Simulation summary

r2SCAN gives an O atom (bonded to 1 In, 1 Ga and 2 Zn; 2.56 Å from the defect) at an O vacancy holding one H (charge -1; as H on metal; the missing O was bonded to 1 In, 1 Ga and 1 Zn; nearest metals In at 1.7 Å, Ga at 1.8 Å, Zn at 2.1 Å, Zn at 2.8 Å and Ga at 3.1 Å) in amorphous InGaZnO$_{4}$ cooled from the melt at 3 K/ps (remark: such values missed their lab check; a learned potential made the glass; metals trap two of the electrons, and in HSE06 such forms are almost never as stable as charge +1) a C_Q(¹⁷O) of -3.23 MHz and an asymmetry parameter of the nuclear quadrupole interaction of 0.83.